First-principles data

Calculations on a freestanding sheet of CoCl$_3$ (cobalt(III) chloride) [C2/m, No. 12] (1-layer-thick film) with HLE17 yield an ionization energy of 9.0 eV.